{"compound": "Ta8Ti", "space_group": "I4/mmm, no. 139", "method": "r2SCAN meta-GGA", "Ta–Ta nearest-neighbor distance [Å]": 2.84, "Ti–Ta nearest-neighbor distance [Å]": 2.86}
{"compound": "AgMg3Pd2Y3", "space_group": "P-62m, no. 189", "method": "r2SCAN meta-GGA", "Mg–Ag nearest-neighbor distance [Å]": 2.76, "Mg–Pd nearest-neighbor distance [Å]": 2.89, "Y–Pd nearest-neighbor distance [Å]": 3.03}
{"compound": "GeSnSr2", "space_group": "Amm2, no. 38", "method": "r2SCAN meta-GGA", "Sr 4d partial density of states at the Fermi level per eV per Sr atom": 0.35, "Sn 5s partial density of states at the Fermi level per eV per Sn atom": 0.027, "Sn 5p partial density of states at the Fermi level per eV per Sn atom": 0.19, "Ge 4s partial density of states at the Fermi level per eV per Ge atom": 0.032, "Ge 4p partial density of states at the Fermi level per eV per Ge atom": 0.21}
{"compound": "Ba8NS3Se3", "space_group": "R-3m, no. 166", "method": "r²SCAN+rVV10", "average Bader volume of Ba [Å3]": 30.7, "average Bader volume of N [Å3]": 24.9, "average Bader volume of Se [Å3]": 42.9, "average Bader volume of S [Å3]": 38.2}
{"compound": "Li3N4Sr2Ta", "space_group": "Pnnm, no. 58", "method": "r2SCAN meta-GGA", "electric field gradient V_zz at Ta [×10²¹ V/m²]": 16.8, "quadrupole asymmetry parameter for tantalum": 0.03, "magnitude of C_Q(Ta) [MHz]": 1287, "highest NQR transition frequency for Ta [MHz]": 276}
{"compound": "Th3P4-type Sb4U3", "method": "r²SCAN+rVV10", "magnetisation μ_0M [T]": 0.14, "spin polarization of the density of states at the Fermi level [%]": 5, "lab value": "saturation moment per atom 0.686 μB (Th3P4 type)"}
{"compound": "BaC4O12Zn3", "space_group": "R32, no. 155", "method": "r2SCAN meta-GGA", "Ba 5p electron count per atom (filled states)": 5.9, "centre of gravity of the occupied Ba 5p states with respect to the top of the valence band [eV]": -10.61, "Zn 3d electron count per atom (filled states)": 10, "centre of gravity of the occupied Zn 3d states with respect to the top of the valence band [eV]": -4.51, "C 2p electron count per atom (filled states)": 1.4, "centre of gravity of the occupied C 2p states with respect to the top of the valence band [eV]": -6.52}
{"compound": "Ac2CaO6Pt", "space_group": "P2_1/c, no. 14", "method": "r2SCAN meta-GGA", "Pt 5d electron count per atom (filled states)": 7.6, "centre of gravity of the occupied Pt 5d states with respect to the top of the valence band [eV]": -3.48, "Ac 6d electron count per atom (filled states)": 1.1, "centre of gravity of the occupied Ac 6d states with respect to the top of the valence band [eV]": -3.07, "Ac 5f electron count per atom (filled states)": 0.4, "centre of gravity of the occupied Ac 5f states with respect to the top of the valence band [eV]": -2.70}